1. Se-for-As substituted dangling-bond site (one As, one Ga and one In back-bond) near the interface of Al₂O₃ on the As-terminated In₀.₅Ga₀.₅As(001) surface, 0.9 Å into the In0.5Ga0.5As from interface 1, the upper As-terminated (001) face of In0.5Ga0.5As against Al2O3: r2SCAN (remark: one site in one model; one charge is only metastable; includes a wider rearrangement of the stack; the same calculation in HSE06 missed its lab check) Et − Ev (0/-2), In₀.₅Ga₀.₅As 0.20 eV, Et − Ev (-1/-2), In₀.₅Ga₀.₅As -0.16 eV